First-principles data

| Crystal | System | Theory | Remark | Energy change on moving Si from the middle of the film to this site (negative if favorable) [eV per Si] |
|---|---|---|---|---|
| vacuum-separated ZrO<sub>2</sub> (-111) slab containing 6 cation layers and constructed from the monoclinic structure (space group P21/c) | bare, doped with 1 Si for Zr per 44 Å² cell, dopants in the outermost cation layer | PBEsol on r²SCAN+rVV10 geometries | the same calculation in r2SCAN+rVV10 missed its lab check | -1.111 |
| free-standing (100) slab of polar orthorhombic (Pca21) HfO<sub>2</sub> with 6 cation layers | polar axis c, 1×2 cell, bare, doped with 1 Si for Hf per 51 Å² cell, dopants in the second cation layer | PBEsol on r²SCAN+rVV10 geometries | the same calculation in r2SCAN+rVV10 missed its lab check; the doped film is only metastable; includes the doped film's leaving its phase with the dopants in the middle | -0.062 |